Simulation summary

Calculations on the gas-phase dissociative electron attachment e⁻ + SbMe2Ph → SbMePh⁻ + CH3 with B2GP-PLYP-D3(BJ)//ωB97X-D3(BJ) (remark: not checked against measurements) yield a thermochemical threshold energy at 0 K of 1.20 eV.
Calculations on the gas-phase DEA channel Ru(CO)$_{4}$(py) + e⁻ → Ru(CO)$_{4}$⁻ + py (py: pyridine) with ωB97M-V//ωB97X-D3(BJ) (remark: not checked against measurements) yield a thermochemical threshold energy at 0 K of -0.67 eV.
With PBE0-D3(BJ)//ωB97X-D3(BJ), we obtain for the gas-phase dissociative ionization e⁻ + MnCp(CO)2(NH3) → MnCp(CO)2 + NH3⁺ + 2 e⁻ (remark: not checked against measurements; the double hybrid and the other functionals disagree; a ground state's spin is unsure) a thermochemical threshold energy at 0 K of 10.94 eV.
With B2GP-PLYP-D3(BJ)//ωB97X-D3(BJ), we obtain for the gas-phase dissociative electron attachment e⁻ + Ge(MeCp)2 → Ge(MeCp)⁻ (rearranged) + MeCp (remark: not checked against measurements) a thermochemical threshold energy at 0 K of 2.29 eV.